Computed values

At the MACE-MPA-0 (machine-learned potential) level, tetragonal NaLaMn$_2$O$_6$ in P4/mmm (remark: not the ground state) shows a bulk elastic modulus of 146 GPa.